First-principles data

Formula; System; Theory; Remark; Intrinsic-atomic-orbital (IAO) charge of Zr (ground state) [e]
amorphous ZrO2 film on amorphous Al2O3; "Zr atom (bonded to 6 O at 1.96 to 2.24 Å; 2.5 Å from the defect's centre; 0.7 Å into the amorphous ZrO2 from the interface) at an O vacancy (charge +2; 0.9 Å into the amorphous Al2O3 from the interface) in a stack"; HSE06; "one small model of the interface; includes a wider rearrangement of the stack; atoms move off their sites"; 1.63